First-principles data

Task: estimate the harmonic transition-state theory on r²SCAN+rVV10//rev-vdW-DF2 result for SiHN(CH3)2(ads) → N(CH3)2(ads) + SiH(ads) on Mo(111) (remark: the same calculation in rev-vdW-DF2 missed its lab check on barriers).
Answer: log10 of the forward rate constant in s⁻¹ (200 °C) 8.0, log10 of the forward rate constant in s⁻¹ (300 °C) 9.0, log10 of the forward rate constant in s⁻¹ (400 °C) 9.7 and log10 of the backward rate constant in s⁻¹ (300 °C, per site at unit coverages) 5.2

Q: What does harmonic transition-state theory on rev-vdW-DF2 give for N2H4* → NH2NH* + H* on Cp-precovered Ru(0001) (1.9 Cp/nm²) (1.59 nm² cell) (remark: this method missed its lab check on clean surfaces' barriers)?
A: The log10 of the forward rate constant in s⁻¹ (200 °C) is 6.9, the log10 of the forward rate constant in s⁻¹ (300 °C) is 8.1, the log10 of the forward rate constant in s⁻¹ (400 °C) is 8.9 and the log10 of the backward rate constant in s⁻¹ (300 °C, per site at unit coverages) is 0.2.